Computed values

PET-OMat-S (machine-learned potential) gives Na2 Nb1 P4 Ta1 (C2/m) a bulk elastic modulus of 57 GPa.